First-principles data

formula	symmetry	case	theory	remark	result
tetragonal Al2Sc2Zn	P4/mbm, No. 127	(100)-oriented surface, 13.1 Å film	SG4	-	electronic density of states near the Fermi level (within about 0.2 eV) 0.811 states/eV per atom
monoclinic ordered Cu2Hf0.5Zr0.5Se3	Pm, No. 6	-	r²SCAN+D3(BJ)	doubtful	electron band mass 0.61 m0
orthorhombic B4Co4Fe3Ni	Cmm2, No. 35	Mn dopant on a Fe site (next to 4 B, 8 Co, 1 Fe and 2 Ni), 1 in 9	DFT-r2SCAN	-	electronic density of states near the Fermi level (within about 0.4 eV) 0.536 states/eV per atom; spin polarization around the Fermi energy -50.38 %; net spin magnetic moment per cell 39.03 Bohr magnetons; maximum atom-resolved spin moment 2.912 Bohr magnetons
trigonal NiO6RuSr	P312, No. 149	Mn dopant on a Ru site, 12.5% Mn	DFT-r2SCAN	-	electronic density of states near the Fermi level (within about 0.4 eV) 0.317 states/eV per atom; spin polarization around the Fermi energy 90.95 %; net spin magnetic moment per cell 15 Bohr magnetons; maximum atom-resolved spin moment 2.236 Bohr magnetons
monoclinic ordered Ta0.25Nb0.75Se0.25S2.75	Pm, No. 6	-	r²SCAN+D3(BJ)	-	average distance from Ta to its 8 nearest neighbors 2.550 Å; average distance from Nb to its 8 nearest neighbors 2.544 Å
tetragonal AlHf4P	I422, No. 97	-	HISS	-	calculated band gap 0.00 eV
hexagonal ordered Hg2NI0.5Cl0.5	P63/mmc, No. 194	-	DFT-r2SCAN	-	electron band mass 0.26 m0
tetragonal CaCuGa2Pt	P4/nmm, No. 129	(100)-oriented surface, 6.4 Å film	r²SCAN+SOC	-	electron work function 3.94 eV
trigonal Cl6CsLiTe	P312, No. 149	-	SevenNet-l3i5+D3(BJ) (machine-learned potential)	-	elastic stiffness coefficient c11 25.29 GPa; elastic stiffness coefficient c12 14.69 GPa; elastic stiffness coefficient c13 11.87 GPa; elastic stiffness coefficient c33 17.77 GPa; elastic stiffness coefficient c44 5.08 GPa
trigonal Cd2MgS6Zn3	P31m, No. 157	(10-10)-oriented surface, 5.9 Å film	AM05	-	EA 3.43 eV
tetragonal Pd3Ti4V	P4/mmm, No. 123	(110)-oriented surface, 8.1 Å film	DFT-r2SCAN	-	surface energy 1.99 J m⁻²
hexagonal CaSiZn	P63/mmc, No. 194	neutral Zn on the Ca site, 24-atom cell	DFT-PBEsol	-	electronic density of states near the Fermi level (within about 0.4 eV) 0.243 states/eV per atom
tetragonal Au3Hf2Pd	P4mm, No. 99	-	DFT-PBEsol	-	ΔHf -0.73 eV atom⁻¹
rhombohedral In2NbSe6Ta2	R32, No. 155	(10-11)-oriented surface, 15.2 Å film	DFT-PBEsol	-	electron work function 4.20 eV
monoclinic Ga6In3Mg6Tl	C2, No. 5	-	vdW-DF2	doubtful: it includes the strain energy of another functional's geometry	mixing enthalpy with respect to Immm Mg3In2Ga3 and Immm Mg3Tl2Ga3 3.224 meV per atom
trigonal Cs6OTe2	P-3, No. 147	I dopant on a Te site, 1 in 6	DFT-PBEsol	doubtful: the moment doesn't fit the electron count, so bands are partly filled on this k-mesh	net spin magnetic moment per cell 0.749 Bohr magnetons; maximum atom-resolved spin moment 0.006 Bohr magnetons
monoclinic KNbO3	Pm, No. 6	Hf dopant on a K site, 1 in 6	SevenNet-0 (machine-learned potential)	-	substitutional energy -0.63 eV
orthorhombic MgO4Y2	Imma, No. 74	-	DFT-HSE06	-	calculated width of the largest electronic gap close to EF 5.158 eV; calculated gap between the highest occupied and lowest unoccupied levels 5.158 eV
tetragonal AuPdPtTi	I-4m2, No. 119	(100)-oriented surface, 5.9 Å film	DFT-PBEsol	-	surface energy 2.26 J m⁻²
monoclinic Cl4O2PuRb2	C2/m, No. 12	N dopant on an O site, 25% N	DFT-PBEsol	-	a 11.38 Å; lattice constant b 7.384 Å; length of lattice vector c 5.608 Å; d_avg (doped site to nearest atom) 1.710 Å; per-atom volume change ΔV/V0 -1.527 %
Ga2Al2PAs3	Cm	neutral As vacancy (site 4 of 4), 32-atom cell, from the pure elements	r²SCAN+D3(BJ)-ATM	-	formation energy 4.34 eV
orthorhombic BaCu2Se2	-	(001)-oriented surface, 21.3 Å film	DFT-PBEsol	-	average distance from each atom to its closest neighbor 2.555 Å; film thickness measured between the outermost atomic centers 19.60 Å; closest atom–atom distance 2.331 Å
Sc3Ir2Zn	P4/mmm	-	r²SCAN+D3(BJ)-ATM	-	volume 17.0 Å³/atom
monoclinic Au6Hf2Ru	C2/m, No. 12	(001)-oriented surface, 6.2 Å film	r²SCAN+SOC	-	calculated band gap 0.00 eV